Q: What does r²SCAN+rVV10 give for MgCl2 in Pa-3?
A: The magnetic moment is 0.0 μB/atom.

Q: What does r²SCANh give for CsFeO2 in Ima2?
A: The magnetic moment is 0.0 μB/atom.

Q: What does DFT (PBE) give for cubic Sc₃TaCo₄ in Im-3m, cubic?
A: The magnetic moment is 0.3 μB/atom.

Task: estimate the r2SCAN meta-GGA result for rhombohedral Y₂FeOs₃ in R-3m, rhombohedral.
Answer: magnetic moment 0.4 μB/atom

Task: estimate the HSE06 hybrid DFT result for rhombohedral Li₄NCl in R-3m, rhombohedral.
Answer: magnetic moment 0.0 μB/atom

Q: What does r2SCAN meta-GGA give for trigonal NaVWO₆ in P312, trigonal?
A: The magnetic moment is 0.0 μB/atom.

Q: What does r²SCANh give for tetragonal Cd₂AlPN₄ in P-42m, tetragonal?
A: The magnetic moment is 0.0 μB/atom.

Task: estimate the r2SCAN meta-GGA result for hexagonal LiNiB in P6₂22, hexagonal.
Answer: magnetic moment 0.0 μB/atom

Task: estimate the r²SCAN+U result for orthorhombic Li₃Co₂TaO₆ in Fddd, orthorhombic.
Answer: magnetic moment 0.0 μB/atom

Task: estimate the DFT (PBE) result for tetragonal NaIr₄B₄ in P4₂/n, tetragonal.
Answer: magnetic moment 0.0 μB/atom

Q: What does HSEsol give for cubic TlCdBr₃ in Pm-3m, cubic?
A: The magnetic moment is 0.0 μB/atom.

Q: What does r²SCAN+rVV10 give for tetragonal GdSbO₄ in I4₁/a, tetragonal?
A: The magnetic moment is 0.0 μB/atom.

Q: What does r2SCAN meta-GGA give for orthorhombic ScMnGa in Imma, orthorhombic?
A: The magnetic moment is 0.0 μB/atom.

Q: What does r2SCAN meta-GGA give for tetragonal CsCrAs in P4/nmm, tetragonal?
A: The magnetic moment is 1.3 μB/atom.

Task: estimate the r2SCAN meta-GGA result for monoclinic Fe₁₀B₃ in C2/c, monoclinic.
Answer: magnetic moment 1.9 μB/atom

Task: estimate the DFT (PBE) result for orthorhombic CaC₂O₄F₂ in Fdd2, orthorhombic.
Answer: magnetic moment 0.0 μB/atom